Computed values

At the r²SCAN level, a Ga atom (bonded to 4 O; 3.64 Å from the defect) at an O vacancy holding one H (charge +1; as H on metal; the missing O was bonded to 2 In and 2 Zn; nearest metals Zn at 1.7 Å, Zn at 2.0 Å, In at 2.1 Å, In at 3.0 Å and In at 3.5 Å) in amorphous InGaZnO4 generated with a cooling rate of 270 K/ps (remark: such values missed their lab check; a learned potential made the glass) shows a quadrupole coupling C_Q of ⁷¹Ga of 10.5 MHz and a field-gradient asymmetry η of 0.70.